Simulation summary

formula & symmetry & functional & strongest infrared line wavenumber [cm-1] & band strength A of the most intense IR absorption [km/mol] & total integrated IR intensity [km/mol] & wavenumber of the highest-lying longitudinal polar phonon [cm-1] \\
\hline
magnesium gallium tin oxide MgGa$_2$SnO$_6$ & No. 146 & r2SCAN & 479 & 2002 & 6947 & 711 \\